Calculated properties

lanthanum yttriate (LaYO3) (P3m1, no. 156), Cd(Y) defect, 1 of 6 replaced
functional: PBE+rVV10L
remark: doubtful: it includes the strain energy of another functional's geometry
substitution energy: 7.98 eV

LiH (Fm-3m), Mn substituting for Li, 1 in 27
functional: SevenNet-l3i5 (machine-learned potential)
substitution energy: 1.01 eV

Au5Sb (gold antimonide) (R32, no. 155), As(Sb) defect, 1 of 4 replaced
functional: PBEsol
remark: doubtful
substitution energy: 0.38 eV

C15 ZrZn2, In(Zn) defect, 1 of 16 replaced
functional: PBEsol
substitution energy: 0.16 eV

ordered Ge0.75Si0.25 (P-6m2, no. 187), As(Ge) defect (site 1 of 3), 1 of 24 replaced
functional: AM05
substitution energy: 0.32 eV

SnSiGe2 (P3m1), Al substituting for Sn, 1 in 9
functional: MACE-MPA-0 (machine-learned potential)
substitution energy: -0.02 eV

tungsten sulfide selenide (WSeS) (P-6m2, no. 187), P(S) defect (site 2 of 2), 1 of 12 replaced
functional: vdW-DF
remark: doubtful: it includes the strain energy of another functional's geometry
substitution energy: 1.84 eV

IrWO5 (iridium tungsten oxide) (Amm2, no. 38), Ta(W) defect, 1 of 4 replaced
functional: PET-OMAD-S (machine-learned potential)
substitution energy: -2.44 eV

ZrPCl (P3m1, no. 156), S(Cl) defect, +2.4% (0001) epitaxial strain, dopant fraction 1/9
functional: r2SCAN
remark: doubtful: it includes the strain energy of another functional's geometry
substitution energy: 1.62 eV

trigermanium tetranitride (Ge3N4) (I-43d, no. 220), C(N) defect, 1 of 16 replaced
functional: r2SCAN
substitution energy: 2.20 eV

Hf2Zr2CN3 (R3m), Se substituting for N (next to 3 Hf and 3 Zr), 1 in 12
functional: PBE
substitution energy: 4.35 eV

ZrTiSi4 (F222), Nb substituting for Zr, 1 in 6
functional: r2SCAN
substitution energy: -0.26 eV

MgCuO2 (P21/m), In substituting for Cu (site 2 of 2), 1 in 8
functional: MS2
remark: doubtful: it includes the strain energy of another functional's geometry
substitution energy: -1.75 eV

In6PAs5 (P3m1), C substituting for As (site 2 of 5), 1 in 20
functional: optB88-vdW
remark: doubtful: it includes the strain energy of another functional's geometry
substitution energy: 3.16 eV

In2AlSb3 (P3m1), Cd substituting for Al, 1 in 4
functional: PET-OMat-S (machine-learned potential)
substitution energy: 0.31 eV

CdSnPSb (R3m, no. 160), Si(P) defect, 1 of 7 replaced
functional: LDA
remark: doubtful: it includes the strain energy of another functional's geometry
substitution energy: 1.29 eV